Compound & Symmetry & Theory & Remark & net spin moment [μB per atom] \\
\hline
Y$_2$Au$_6$In & I4/mmm, #139 & r2SCAN & - & 0.00 \\
BaGeO$_3$ & P-1, #2 & r2SCAN & - & 0.00 \\
ThCuPSe & P3m1, #156 & r2SCAN & - & 0.00 \\
BeTe & P6$_3$/mmc, #194 & HSE06+D3 & - & 0.00 \\
Ta$_7$W$_2$ReSb$_2$ & P-4m2, #115 & r2SCAN+rVV10 & - & 0.00 \\
PdAgAu & Cmmm & r2SCAN & - & 0.00 \\
Li$_3$PSe$_4$ & Pmn2$_1$, #31 & r2SCAN+rVV10 & - & 0.00 \\
Mg$_2$Fe$_3$GeSi$_2$N$_8$ & P-4, #81 & r2SCAN & the magnetic order is undecided & 0.25 \\
Ag$_3$TaS$_4$ & I-42m, #121 & r2SCAN+rVV10 & - & 0.00 \\
alpha-PbO2-type SnO$_2$ & - & r2SCAN & - & 0.00 \\
HgIn$_2$Se$_4$ & P-42m, #111 & r2SCAN+rVV10 & - & 0.00 \\
Si$_2$B$_2$O$_7$ & Pmn2$_1$, #31 & r2SCAN & - & 0.00 \\
Mo7Re4RuAl2 & P4/mmm & r2SCAN & - & 0.00 \\
LiRhCuSb & P4/nmm, #129 & PBEsol & - & 0.00 \\
Lu$_2$O$_2$(SO$_4$) & C2/c, #15 & r2SCAN & - & 0.00 \\
Cs$_2$NaCu$_5$Se$_6$ & P-4m2, #115 & r2SCAN & - & 0.00 \\
Mo2N & I41/amd & r2SCAN & - & 0.00 \\
TiSnO3 & R3m & r2SCAN & - & 0.00 \\
LiCuIn$_2$Te$_4$ & I-4, #82 & r2SCAN & - & 0.00 \\
Mg2Mn2Al4Mo3O16 & P63mc & HSE06 & the magnetic order is undecided & 0.00 \\
Zn$_3$In$_{20}$SnO$_{32}$ & P-43m, #215 & r2SCAN+rVV10 & - & 0.00 \\
Si$_3$P$_3$H & Pnma, #62 & r2SCAN & - & 0.00 \\
Ti$_5$O$_9$ & P-1, #2 & r2SCAN+U & - & 0.00 \\
Lu$_2$Ta$_3$N$_4$ & P6$_3$/mmc, #194 & r2SCAN & - & 0.00 \\
ordered Mg$_{0.25}$Hg$_{0.75}$Te & P-43m, #215 & r2SCAN+rVV10 & - & 0.00 \\
ZnIn22SnO32 & R3m & r2SCAN+rVV10 & - & 0.00 \\
NH$_3$OF$_4$ & P1, #1 & r2SCAN+rVV10 & - & 0.00 \\
Ca4SnTe5 & P-3m1 & r2SCAN & - & 0.00 \\
Cs$_8$AlO$_4$ & I-42m, #121 & r2SCAN & the magnetic order is undecided & 0.05 \\
TlRhSe$_2$ & R-3m, #166 & r2SCAN & - & 0.00 \\
LaZrTaO6 & P312 & PBE0 & - & 0.00 \\
Be2GeSiN4 & I-4 & r2SCAN+rVV10 & - & 0.00 \\